r2SCAN+rVV10 run on inverse perovskite Sr₃SnO finished: absorption cross section per unit volume of a small sphere in water from 400 to 700 nm = 12 μm²/μm³, absorption cross section per unit volume of a small sphere in water from 700 to 1350 nm = 4.5 μm²/μm³
r2SCAN run on CaNbO₂N (calcium niobium oxynitride) (space group Pmc2₁) finished: average net Bader charge per Ca atom = 1.59 e, average net Bader charge per Nb atom = 2.65 e, average net Bader charge per O atom = -1.34 e, average net Bader charge per N atom = -1.56 e
r2SCAN run on Ni₂RhGa₃ (space group P4/mmm) finished: number of electrons in occupied 4p states per Ga atom = 2.3, Ga 4p-band center vs. EF (occupied states) = -4.81 eV
r2SCAN run on Mg8Zn2Ga3 (space group Cmmm) finished: average Bader volume of Mg = 8.4 Å³, average Bader volume of Zn = 44.1 Å³, average Bader volume of Ga = 39.0 Å³